Calculated properties

Mo (space group Im-3m), Mn-O pair (Mn on Mo's site and interstitial O), 108-site supercell, 3.90 Å apart, sharing 1 host neighbour, O beside 6 Mo / r²SCAN (remark: the functionals find different magnetic states; this functional magnetizes the host in some of these cells, perhaps spuriously) / Mn site moment, m(Mn): 3.36 μ_B / O site moment, m(O): 0.01 μ_B